First-principles data

Task: estimate the optB88-vdW//rev-vdW-DF2 result for MoOCl2* → MoOCl* + Cl* on Mo(321) (remark: the same calculation in rev-vdW-DF2 missed its lab check; no saddle, as the path falls straight to the products; the top lies below the separated reactants or products).
Answer: E_max(proposed path) − E(adsorbed reactant) -0.07 eV